Computed values

At the r2SCAN+rVV10 on rev-vdW-DF2 geometries level, an ordered monolayer of the thiol C6H6S (R-SH → RS* + H*, R = phenyl, H* on a surface anion) on bare hex-La2O3(0001) (remark: not checked against measurements; a small difference, which magnifies errors; at one density or more, includes a rearrangement of the surface) shows a reaction energy per added molecule (on going from 2.99 to 3.74 per nm², negative if favourable) of -2.6 eV and a reaction energy per added molecule (on going from 3.74 to 4.99 per nm², negative if favourable) of -0.3 eV.
At the optB88-vdW on rev-vdW-DF2 geometries level, an ordered monolayer of the amine C12H27N (R-NH2 → RNH2*, R = dodecyl) on bare RuO2(110) surface (remark: not checked against measurements; r2SCAN+rVV10's magnetism here may be an artefact; a small difference, which magnifies errors; at one density or more, without spin, though the layer may be magnetic) shows a reaction energy per added molecule (on going from 2.55 to 3.40 per nm², negative if favourable) of -2.7 eV.